Crystal, Symmetry, System, Theory, Bulk modulus [GPa], measured
wurtzite AlP, P63mc, -, GGA-PBEsol, 87, AlP (F-43m): bulk modulus 95 GPa
L10 NiCu, P4/mmm, -, GGA-PBE, 168, -
zincite (zinc(II) oxide), -, -, DFT-LDA, 163, "bulk modulus 143 GPa (hexagonal, polycrystal, 293 K)"
rock-salt zinc telluride, -, -, PET-OMat-S (machine-learned potential), 56, ZnTe (F-43m): bulk modulus 50 GPa
cubic PbTiO3, Pm-3m, on the lattice of BaTiO3, PET-OMat-S (machine-learned potential), 139, unstrained PbTiO3 (P4mm): bulk modulus 81.56 GPa
PtOTe, P3m1, -, rVV10, 98, -
CsI2K, "P-3m1, no. 164", -, GGA-PBEsol, 12, -
CoFeMn2, "Pmm2, no. 25", -, MACE-MPA-0 (machine-learned potential), 206, -
GaN4Sc3, "Pmmm, no. 47", -, PET-OMat-S (machine-learned potential), 192, -
zinc-blende hafnium monocarbide, -, -, SevenNet-l3i5 (machine-learned potential), 156, HfC (Fm-3m): bulk modulus 241 GPa (298 K)
Al2AsSb, "R3m, no. 160", -, GGA-PBE, 56, -
Cu2PtNi, R3m, -, EAM (force field), 142, -
Si3Sn5, "P3m1, no. 156", -, SevenNet-l3i5 (machine-learned potential), 52, -
InSn5Y2, "I4/mmm, no. 139", -, MACE-MPA-0 (machine-learned potential), 57, -
C4TaZr3, "Pm-3m, no. 221", -, r²SCAN, 257, -
NbMo3, Cmmm, -, SevenNet-l3i5 (machine-learned potential), 243, -